At the r2SCAN level, CrGe (space group P6/mmm) shows a DOS near EF (about ±0.2 eV) of 0.724 states/eV per atom. At the r2SCAN level, PtAg8 (space group I4/mmm) shows a DOS near EF (about ±0.2 eV) of 0.240 states/eV per atom. At the LDA level, the (110) surface of RhNiCu4 (space group P4/mmm) (7.3 Å film) (remark: doubtful) shows a DOS near EF (about ±0.2 eV) of 1.000 states/eV per atom. At the HSE06 level, MoRu₄Al₃ (space group I4/mmm, no. 139) shows a DOS near EF (about ±0.2 eV) of 0.235 states/eV per atom. At the GAM level, the (001) surface of Ag₂Zn₃Ga₂ (space group C2/m, no. 12) (film 19.6 angstroms in thickness) shows a DOS near EF (about ±0.2 eV) of 0.331 states/eV per atom. At the LDA level, the (111) surface of Sc₆In₂O (space group Fm3̄m, no. 225) (film 10.3 angstroms in thickness) shows a DOS near EF (about ±0.2 eV) of 1.333 states/eV per atom. At the HISS level, Pd8Cu (space group I4/mmm) shows a DOS near EF (about ±0.2 eV) of 0.873 states/eV per atom. According to HSE06, the (100) surface of AuSn5P4 (space group I4/mmm) (7.8 Å film) (remark: doubtful) has a DOS near EF (about ±0.2 eV) of 0.308 states/eV per atom. According to HSE06, Y₃Pd₂Ga₃Ge (space group P6̄2m, no. 189) has a DOS near EF (about ±0.2 eV) of 0.226 states/eV per atom. At the PBEsol level, the (110) surface of CaYPt2 (space group P4/mmm) (12.2 Å film) (remark: doubtful) shows a DOS near EF (about ±0.2 eV) of 0.526 states/eV per atom. According to PBEsol, CaIrIn₂ (space group Cmcm, no. 63) has a DOS near EF (about ±0.2 eV) of 0.454 states/eV per atom. At the PBEsol level, the (110) surface of Pt5NiCu4 (space group P4/mmm) (7.7 Å film) shows a DOS near EF (about ±0.2 eV) of 1.077 states/eV per atom, a spin polarization near EF of -26.19 % and a largest atomic spin magnetic moment of 0.807 Bohr magnetons. At the r2SCAN level, a (111) film of Fr2WBr6 (about 12 Å thick (on the ordered crystal's own axes)) shows a DOS near EF (about ±0.2 eV) of 1.437 states/eV per atom. At the MVS level, the (101̄1) surface of Au₃In₃Sn (space group R3̄, no. 148) (film 13.1 angstroms in thickness) (remark: doubtful) shows a DOS near EF (about ±0.2 eV) of 0.364 states/eV per atom. At the r2SCAN+SOC level, the (110) surface of Sc2SbTe (space group P4/mmm) (5.8 Å film) shows a DOS near EF (about ±0.2 eV) of 0.614 states/eV per atom. At the r2SCAN level, the (100) surface of Ag₃SiTe₄ (space group I4̄2m, no. 121) (film 6.2 angstroms in thickness) shows a DOS near EF (about ±0.2 eV) of 0.630 states/eV per atom. At the PBEsol level, the (100) surface of SrPd2InSn (space group P4/nmm) (4.7 Å film) shows a DOS near EF (about ±0.2 eV) of 0.570 states/eV per atom. At the HSE06 level, the (100) surface of CaCuPtGe₂ (space group I4̄m2, no. 119) (film 8.4 angstroms in thickness) shows a DOS near EF (about ±0.2 eV) of 0.351 states/eV per atom. At the HSE06 level, the (110) surface of HfZrBi (space group I4mm, no. 107) (film 5.3 angstroms in thickness) (remark: doubtful) shows a DOS near EF (about ±0.2 eV) of 0.853 states/eV per atom. According to r2SCAN+D3(BJ)-ATM, the (100) surface of ZrRuPdGa (space group I4̄m2, no. 119) (film 6.3 angstroms in thickness) has a DOS near EF (about ±0.2 eV) of 0.744 states/eV per atom. According to HSEsol, IrPt₃ (space group Pm3̄m, no. 221) has a DOS near EF (about ±0.2 eV) of 0.995 states/eV per atom and a Fermi velocity averaged over the Fermi surface of 4.955 10⁵ m/s. According to BEEF-vdW, the (110) surface of CrPd₄Au₄ (space group I4/mmm, no. 139) (film 11.9 angstroms in thickness) (remark: not the ground state) has a DOS near EF (about ±0.2 eV) of 0.692 states/eV per atom, a spin polarization near EF of 45.96 % and a largest atomic spin magnetic moment of 3.365 Bohr magnetons. According to HSE12s, the (110) surface of Rh₅AgIn₄ (space group P4/mmm, no. 123) (film 9.0 angstroms in thickness) has a DOS near EF (about ±0.2 eV) of 0.473 states/eV per atom. According to vdW-DF3-opt2, the (101) surface of Ag₆Al (space group I4/mmm, no. 139) (film 8.7 angstroms in thickness) (remark: doubtful) has a DOS near EF (about ±0.2 eV) of 0.316 states/eV per atom.